Calculated properties

Q: What does PBEsol on r2SCAN+rVV10 geometries give for a shorted capacitor of polar (Pca21) ZrO2 (111) between Ru(0001) electrodes (6 cation planes thick, hcp Ru strained to fit the film, abrupt single-domain model, polarization counted from cubic fluorite, with 1/2 O removed for each outermost cation at its top interface, polarized toward the top interface) (remark: not checked against measurements)?
A: The change in the top electron barrier on going from the stoichiometric to the off-stoichiometric interface is -0.38 eV.